DFT results

isolated slab with 4 metal-atom layers built from bulk ferroelectric Pca21 HfO<sub>2</sub> in the (001) orientation, polar axis [001], no adsorbates, faces labeled by the initial (as-cut) polarization direction by r2SCAN+rVV10 (remark: not checked against measurements; the film left that phase as it relaxed, and what it became depends on the search) -> avg. cation Bader charge, cation layer no. 1 from positive polar face 2.60 e, avg. cation Bader charge, cation layer no. 2 from positive polar face 2.67 e, avg. cation Bader charge, cation layer no. 3 from positive polar face 2.67 e, avg. cation Bader charge, cation layer no. 4 from positive polar face 2.60 e
a free-standing (101) film of 5 cation layers cut from tetragonal (P42/nmc) ZrO2, indexed on a 3.6 × 3.6 × 5.2 Å cell, with 4 HF taken up on each face per 45 Å² cell by r2SCAN+rVV10 (remark: not checked against measurements) -> layer-averaged cation Bader charge (cation layer 1 from the surface, mean of top and bottom) 2.71 e, layer-averaged cation Bader charge (cation layer 2 from the surface, mean of top and bottom) 2.69 e, layer-averaged cation Bader charge (cation layer 3 from the surface, mean of top and bottom) 2.69 e